First-principles data

[r2SCAN] wurtzite GaN, boron-on-gallium substitution adjacent to an oxygen-on-nitrogen substitution, charge +1, Cs symmetry, local vibrational mode: the 4th highest of 10, in a phonon gap: share of the mode's kinetic energy (on the defect's O) = 0.49, share of the mode's kinetic energy (on a Ga 1.93 Å from the defect's O) = 0.04, angle of the motion from the c axis (for the defect's O) = 21 degrees